| Compound | Case | Functional | Remark | Longitudinal sound speed along c at open circuit [km/s] |
|---|---|---|---|---|
| wz-AlN:La (8.33 at.% of cations) with La in unbroken [0001] columns | supercell of Al44La4N48, σij = 0 for all components | DFT-LDA | - | 10.14 |
| wurtzite GaN | (0001) film at -2% biaxial strain | r2SCAN+rVV10 | not checked against measurements | 8.45 |